DFT results

Compound & Space group & System & Theory & Remark & Result \\
\hline
Sb_6 cluster on α-cristobalite SiO$_2$(101) functionalized with F at 4.9 per nm² & - & most stable configuration found, no reaction with the surface & r2SCAN+rVV10 & this method missed its lab check & average adatom–adatom binding energy per atom of the cluster, isolated-adatom reference (positive = attractive) 2.14 eV; dissociation energy for loss of one atom as an isolated adatom 2.56 eV; E$_{bind}$ per atom, free-atom reference (positive = stable) 2.31 eV; splitting energy into 4-atom + 2-atom adsorbed clusters 1.31 eV; splitting energy into 3-atom + 3-atom adsorbed clusters 2.71 eV \\
the gas-phase reaction InMe3(NHMe2) → InMe3 + HNMe2 & - & - & a collision-limit estimate on PBE0-D3(BJ) & not checked against measurements & upper limit of log10 k∞ (k∞ in s⁻¹) at 200 °C 10.2; upper limit of log10 k∞ (k∞ in s⁻¹) at 300 °C 11.6; upper limit of log10 k∞ (k∞ in s⁻¹) at 400 °C 12.5 \\
clean ruthenium (0001) surface & - & tricarbonyl(trimethylenemethane)ruthenium adsorbed on a full inhibitor layer of pivalic acid (bound by tBuCOOH → C5H9O2* + ½ H2; 3.8 per nm²), in-plane cell area 1.57 nm² & r2SCAN+rVV10 & - & smallest separation between an O atom of the molecule and an H atom of an inhibitor 2.54 angstrom; vertical position of the precursor's Ru atom relative to the topmost non-hydrogen atom of the unperturbed layer, positive above 2.3 angstrom; Bader charge of the adsorbate -0.02 e \\
AlEt3 adsorbed on bare C54-TiSi2(001) & - & associative (non-dissociative) adsorption at 0.64 nm⁻² & rev-vdW-DF2 & the thin slab distorts; the surface is metastable, as it has a lower form & shortest C_ads–Ti_surf bond distance 2.47 angstrom \\
Si & #227 & substitutional Te on the Si site at the 90° Shockley partial dislocation, Burgers vector 1/6⟨112⟩, line along ⟨110⟩, glide plane (111), core structure: glide set, with the double-period reconstruction, one defect per 15.4 Å of line & r²SCAN & - & shortest interatomic distance to Te at the core in charge state +1 2.59 angstrom; Löwdin atomic charge of Te at the dislocation core (defect charge state +1) 0.33 e; Hirshfeld moment on the Te atom at the dislocation core (q = +1) 0.09 Bohr magnetons; distance of the lowest-energy site from the dislocation core centre, charge state +1 2.7 angstrom; Voronoi excess volume, before segregation, of its most favourable core site at charge +1 3.5 % \\
electron-impact ion-pair formation from gas-phase CFClBr giving CClBr⁺ and F⁻ & - & - & CCSD(T)//ωB97X-D3(BJ) & not checked against measurements & thermochemical reaction threshold ΔE(0 K) 9.78 eV \\
neutral Ge atom interacting with a neutral Sr atom in vacuum & - & lowest-energy state found, classical scattering from the repulsive branch, Sr incident on Ge at rest, as a function of laboratory energy & scalar-relativistic r2SCAN & not checked against measurements & stopping cross section due to elastic nuclear collisions at 221 eV 483 eV Å²; stopping cross section due to elastic nuclear collisions at 662 eV 873 eV Å²; stopping cross section due to elastic nuclear collisions at 2206 eV 1570 eV Å²; stopping cross section due to elastic nuclear collisions at 6619 eV 2480 eV Å² \\
wurtzite GaN containing 8.33 at.% lutetium relative to total cations & - & (0001) layer under equibiaxial strain of +1%, one Ga$_{44}$Lu$_4$N$_{48}$ special quasi-random cell, domain-wall-free polarity inversion through the h-BN-like layered structure & r2SCAN+rVV10 & - & mean anion displacement relative to the cations 1.223 angstrom; anion effective charge Z$_{eff}$ averaged over its displacement -3.01 e \\
reaction Si3H8* → SiH3SiH2* + SiH3* on Mo/Si-terminated tetragonal MoSi2(110) & - & - & harmonic transition-state theory on RPBE//rev-vdW-DF2 & an adsorbate has partly split; it probably has a faster way to split & log10(k$_1$/s⁻¹), forward step, T = 200 °C 10.8; log10(k$_1$/s⁻¹), forward step, T = 300 °C 11.1; log10(k$_1$/s⁻¹), forward step, T = 400 °C 11.3; log10(k$_{rev}$/s⁻¹) at 300 °C, per site at unit coverages 10.8 \\
amorphous InGaZnO$_4$ cooled from the melt at 270 K/ps & - & In atom (bonded to 6 O; 3.69 Å from the defect) at interstitial H (charge -1; as H on metal; nearest metals Ga at 1.6 Å, Zn at 2.5 Å, Zn at 2.8 Å, Ga at 3.1 Å and Ga at 3.2 Å) & r²SCAN & not checked against measurements; a learned potential made the glass; usually not the lowest form at this charge; without the cell's charged background, about 0.2 eV higher per unit of positive charge; with the core hole its sign may differ & initial-state ΔBE(In 1s) vs. the In mean in the defect-free film 0.04 eV; initial-state indium 1s core-electron binding energy minus that of the same atom without the defect -0.10 eV \\
gas-phase reaction BH2Br → BH2 + Br & - & - & PBE0-D3(BJ) & - & reactant B-Br distance to the leaving group 1.889 angstrom; total Wiberg-Mayer bond order to the leaving ligand 1.38; compliance-based force constant of the bond that breaks 307 N/m; atoms-in-molecules (AIM) charge on the leaving ligand in the reactant -0.61 e; electronic dissociation energy to unrelaxed fragments 469 kJ mol⁻¹ \\
Pb2ZrTiO6 & R3m & As on Zr's site & r2SCAN with HSE06 band edges & the host's gap is unsure; this method missed its lab check & charge-state transition level (+/-) referenced to the VBM 2.12 eV; charge-state transition level (+/-) under the CBM 1.76 eV \\
decomposition of surface-bound Al(CH$_3$)$_3$I to surface-bound Al(CH$_3$)$_3$ and iodine adatom on Mo(110) & - & - & rev-vdW-DF2 & this method missed its lab check; an adsorbate has partly split; a pose with a barely broken bond is lower; further bonds break past the saddle & activation energy (E$_a$) relative to the adsorbed reactant state 0.06 eV \\
Zn$_{16}$Nb & #63 & - & rev-vdW-DF2 & not checked against measurements & formation enthalpy at 298 K including harmonic vibrational contributions -0.035 eV per atom \\
hydroxylated ($\bar{1}$11)-oriented monoclinic HfO$_2$ surface with 2.3 × 10¹⁴ terminal and 2.3 × 10¹⁴ bridging OH per cm² & - & band of the symmetric C-H stretch of CH3 bonded to Si (3 modes per cell) at the reacting site after the step O-H* + SiMe3(NMe2) → O-SiMe3* + HNMe2, 1.3 nm² per periodic cell & r2SCAN+rVV10 & such values missed their lab check in r2SCAN+rVV10; the product may have lower forms & intensity-weighted centroid of the harmonic frequencies 2999 cm-1; Morse-corrected vibrational frequency 2872 cm-1; harmonic frequency ω of the deuterated analog (D for H) 2156 cm-1 \\
the product complex of the gas-phase ligand exchange AlF3 + SiH2I2 → AlF2I + SiH2FI & - & singlet & ωB97X-D3(BJ) & - & length of the Al–F bond that is cleaved in the reaction 1.93 angstrom; bond order (Mayer) of the Al–F bond broken on going from reactants to products 0.42; length of the Si–I bond that is cleaved in the reaction 4.63 angstrom; bond order (Mayer) of the Si–I bond broken on going from reactants to products 0.00; r_Al–I (bond formed during the reaction) 2.44 angstrom; Al–I Mayer BO (bond made in the reaction) 1.19 \\
polar orthorhombic (Pca21) HfO2 with Sn on 3.12% of the cation sites and uncompensated vacancies on 3.12% of the O sites & - & stress-free, one quasi-random Hf31SnO62 cell, uniform polarization reversal through the tetragonal structure & LDA & not checked against measurements & ΔE$_{sw}$ (switching barrier) 48.3 meV per formula unit; ΔE between final and initial polarization states, E$_{final}$ − E$_{initial}$, with dopants kept on their original sites 0.2 meV per formula unit; spontaneous polarization P$_s$ (half the switched charge along c) 52.8 μC/cm2 \\
SiO$_2$ over Si$_3$N$_4$ & - & N atom (bonded to 3 Si at 1.71 to 1.79 Å; 3.1 Å from the defect's centre; 3.9 Å into the amorphous Si3N4 from the interface) at an N vacancy (charge +1; 5.8 Å into the amorphous Si3N4 from the interface) in a stack & r2SCAN ΔSCF on HSE06 geometries & atoms' shifts narrowly missed their lab check; one small model of the interface; atoms move off their sites; not converged with the cell's size & E$_B$(N 1s, with defect) − E$_B$(N 1s, same atom without defect) -0.06 eV \\
cerium-doped tetragonal-phase HfO$_2$ (P42/nmc), doping level 6.25% of cation sites & - & epitaxially strained to the (001) plane of the polar phase at 0% biaxial strain, in its own lowest-energy orientation, single Hf$_{30}$Ce$_2$O$_{64}$ SQS & r2SCAN+rVV10 & - & mass per unit volume 10.286 g cm⁻³; effective frequency of the polar phonons 139 cm-1 \\
an isolated pair of neutral Co and Ba atoms & - & lowest electronic state found, classical scattering by the repulsive part of the potential, Ba striking Co at rest, by laboratory energy & scalar-relativistic r2SCAN & not checked against measurements & stopping cross section due to elastic nuclear collisions at 333 eV 574 eV Å²; stopping cross section due to elastic nuclear collisions at 999 eV 1130 eV Å²; stopping cross section due to elastic nuclear collisions at 3330 eV 2150 eV Å²; stopping cross section due to elastic nuclear collisions at 9991 eV 3430 eV Å² \\
SiBr$_4$ + HI → SiBr$_3$I + HBr (gas-phase protonolysis) & - & - & ωB97M-V//ωB97X-D3(BJ) & - & enthalpy change from reactants to products at 298 K 12.7 kJ mol⁻¹; ΔG$_r$ at 1 bar and 100 °C 8.8 kJ mol⁻¹; ΔG$_r$ at 1 bar and 200 °C 7.9 kJ mol⁻¹; ΔG$_r$ at 1 bar and 300 °C 7.1 kJ mol⁻¹; ΔG$_r$ at 1 bar and 400 °C 6.3 kJ mol⁻¹ \\
tetragonal (P42/nmc) ZrO2 with N on 3.12% of the anion sites and H on 3.12% of the anion sites & - & fully relaxed Zr$_{32}$O$_{60}$N$_2$H$_2$ supercell & PBEsol & not checked against measurements & smallest of the three pseudocubic lattice parameters 5.065 angstrom; b$_{pc}$ (a$_{pc}$ ≤ b$_{pc}$ ≤ c$_{pc}$) 5.072 angstrom; longest pseudocubic lattice constant 5.158 angstrom \\
bare (111) surface of Cu$_2$O & - & ordered monolayer of the amine C18H39N (R-NH2 → RNH2*, R = octadecyl), 4.84 molecules per square nanometre, with 3 in the computational cell & rev-vdW-DF2 & this kind of calculation missed its lab check; such changes were mostly too negative; a non-stoichiometric surface may be more stable; not every molecule is bonded to the surface; includes a rearrangement of the surface & surface-dipole contribution to the work function change on coating (vacuum-level step, no band bending) -2.55 eV \\
gas-phase reaction GaCl2(O2CH) → GaHCl2 + CO2 & - & - & r2SCAN-D4//PBE0-D3(BJ) & not checked against measurements & enthalpy of activation at 298 K (one step) 142.5 kJ mol⁻¹ \\